Calculations on BeCN2 (space group P63cm) with DFT-HSE06 yield a computed band gap of 3.44 eV. With r2SCAN+rVV10, we obtain for Ag₂CdSnTe₃S (space group Cm) a density of 5.83 g/cm³, an energy above competing phases of 53 meV/atom and a cohesive energy of 2.98 eV/atom. With DFT-r2SCAN, we obtain for Li₄CdIn₂GeTe₂S₆ (space group P2) a bulk modulus of 39 GPa. Calculations on ZrSiO (space group P4/nmm) with DFT-PBEsol yield an energy of formation of -1.89 eV per atom. With DFT-r2SCAN, we obtain for PbZr₃N₂ (space group P-6m2) a volume of 16.0 Å³ per atom. With r2SCAN+rVV10, we obtain for CsPt₅IrTe₂S₁₀ (space group P2/m) an energy of formation of -0.52 eV per atom. Calculations on KSrIrTaO₆ (space group F-43m) with DFT-r2SCAN yield a density of 7.95 g/cm³, a cohesive energy of 5.86 eV/atom and a states at Fermi level of 0.289 per eV per atom. With DFT-r2SCAN, we obtain for Li₂PbTe₂ (01-13) (space group P-3m1) a surface energy of 0.29 J/m². Calculations on MgSnP₂ (space group P-4m2) with r2SCAN+rVV10 yield a volume of 24.6 Å³ per atom. Calculations on Na5Ta12N20 (space group C2/m) with DFT-r2SCAN yield a net moment of 0.00 μB per atom. With r2SCAN+rVV10, we obtain for Zr3C (space group P-3m1) an energy of formation of -0.49 eV per atom. With DFT-r2SCAN, we obtain for Ni5RuPt4 (space group Cmmm) a largest atomic moment of 1.77 μB, a magnetisation of 0.72 T, a size of the spin polarisation at Fermi level of 61 % and a lead of parallel spins over the best other order of 24 meV per magnetic atom.